Computed values

Q: What does DFT (r2SCAN) give for tetragonal niobium trialuminide (NbAl₃) [I4/mmm] (D0₂₂, uniaxial deformation normal to (100) with the transverse lattice clamped)?
A: The spacing of the Al-Al neighbours stretched most by the load at 0% strain in tension is 2.710 angstrom, the spacing of the Al-Al neighbours stretched most by the load at 1.2% strain in tension is 2.726 angstrom, the spacing of the Al-Al neighbours stretched most by the load at 3% strain in tension is 2.751 angstrom, the spacing of the Al-Al neighbours stretched most by the load at 6% strain in tension is 2.792 angstrom, the spacing of the Al-Al neighbours stretched most by the load at 9% strain in tension is 2.834 angstrom and the spacing of the Al-Al neighbours stretched most by the load at 12% strain in tension is 2.877 angstrom.